Computed values

Task: estimate the DFT-LDA result for NiCoFe2 (Imm2).
Answer: net magnetization 1.66 μ_B/atom

Q: What does MEAM (force field) give for MnCoNi (P3m1)?
A: The lowest ω_opt(Γ) (< 0 if imaginary) is 113.7 cm^-1.

Q: What does DFT-LDA give for the (110) face of W (4.5 Å film) (remark: doubtful: it includes the strain energy of another functional's geometry)?
A: The surface energy per unit area is 3.45 J/m².
Measurements on W (bcc, Im-3m) find a mean surface energy of 2.8 J/m².

Task: estimate the GGA-PBEsol result for Hg3Cd3S2Se4 (P3m1).
Answer: G_VRH 14.51 GPa, E_Hill 39.96 GPa, elastic stiffness c11 74.21 GPa, elastic stiffness c12 47.07 GPa and elastic stiffness c13 39.38 GPa

Q: What does r²SCAN give for the (11-20) face of β-NaS (P63/mmc) (8.9 Å film)?
A: The IP is 4.19 eV.

Task: estimate the r²SCAN result for the (10-10) face of α-quartz SiO2 (11.4 Å film).
Answer: IP 7.69 eV
Experimentally, SiO2 (amorphous) has an ionisation energy of 9.4 eV.

Task: estimate the PET-OMat-S+D3(BJ) (machine-learned potential) result for Cl replacing Se in Li3PSeS3 (Cm) (1 in 8).
Answer: energy of substitution -0.87 eV

Task: estimate the r²SCAN result for the (001) face of NbTa2Si6 (C222) (6.6 Å film).
Answer: workfunction 4.21 eV

Task: estimate the r²SCAN result for the (110) face of CaB6 (Pm-3m) (11.7 Å film).
Answer: workfunction 5.13 eV
When CaB6 (Pm-3m) is measured, the work function is 2.86 eV (thermionic emission).

Q: What does GGA-PBEsol give for a slab model of the (110) surface of BPC2 (about 11 Å thick ({112} on the underlying tetragonal axes))?
A: The lattice parameter a is 4.010 Å, the unit cell dimension b is 5.722 Å, the average nearest-neighbour interatomic distance is 1.646 Å and the thickness between the outermost atoms is 10.63 Å.

Q: What does GGA-PBEsol give for the (010) face of W2NbSiGe5 (Cm) (9.3 Å film)?
A: The workfunction is 4.34 eV.

Task: estimate the GGA-PBE result for the (11-20) face of wurtzite InAs (4.4 Å film).
Answer: average nearest-neighbour interatomic distance 2.616 Å, distance between the top and bottom atomic planes of the slab 2.701 Å and closest atom–atom distance 2.616 Å

Q: What does r²SCAN+D3(BJ) give for Se substituting for Cl in CaCl2 (R-3m) (1 in 32)?
A: The lattice parameter a is 4.125 Å, the lattice constant c is 16.60 Å, the ⟨dNN⟩ (dopant site, 3-fold coordination) is 3.025 Å and the atomic volume change ΔΩ/Ω0 is -0.491 %.

Task: estimate the r²SCAN result for the (100) face of B3Al2As5 (C2) (16.5 Å film).
Answer: EA 3.70 eV

Task: estimate the GGA-PBEsol result for Sc substituting for Cr in a sheet of GeCrTe3 (1 in 6).
Answer: M_tot per cell 15 μB and highest spin moment of any atom 3.373 μB

Task: estimate the MACE-MPA-0 (machine-learned potential) result for the (10-10) face of hcp Pb (P63/mmc) (17.9 Å film).
Answer: surface energy per unit area 0.27 J/m²
Experiment gives Pb (fcc, Fm-3m) a mean surface energy of 0.56 J/m².

Q: What does rVV10 give for a 2D form of ordered W0.5Mo0.5O3 (Pmn21) (2 layers)?
A: The EA is 7.55 eV.

Task: estimate the rSCAN result for sulvanite-type Cu3TaSe4 (P-43m) (remark: doubtful: it includes the strain energy of another functional's geometry).
Answer: E_form -0.60 eV atom⁻¹

Task: estimate the r²SCAN result for a neutral Ca-site vacancy in a sheet of CuCa2O2Br2 (28-atom cell, from the pure elements).
Answer: ΔEf 6.64 eV

Task: estimate the PET-OMAD-S (machine-learned potential) result for NbZrHfN3 (Imm2).
Answer: G_VRH 139.5 GPa, E_Hill 355.1 GPa, νH 0.273, polycrystalline longitudinal sound velocity 6.689 km s⁻¹, polycrystalline transverse sound velocity 3.740 km s⁻¹ and elastic-constant Debye temperature TD 553.6 K

Q: What does HSE06@PBE give for Mg4ZnO5 (I4/m)?
A: The theoretical largest Eg near the Fermi energy is 5.238 eV and the theoretical electronic gap between occupied and empty levels is 5.238 eV.

Task: estimate the r²SCAN result for a neutral Si-site vacancy (site 6 of 7) in CSi7 (P1) (under -0.75% of biaxial strain in the (001) plane (on the ordered crystal's own axes), 32-atom cell, C-rich) (remark: doubtful: it includes the strain energy of another functional's geometry).
Answer: ΔEf 2.57 eV

Q: What does GGA-PBEsol give for a slab model of the (101) surface of Zn2BaAs2 (about 8 Å thick (on the ordered crystal's own axes), with Bi for the outermost As)?
A: The workfunction is 3.65 eV.

Task: estimate the GGA-PBEsol result for the (010) surface of SnS (Pnma) (6.0 Å film).
Answer: EA 4.28 eV
In experiments on SnS (Pnma), the electron affinity is 3.65 eV (single crystal, 300 K, XPS and IPES).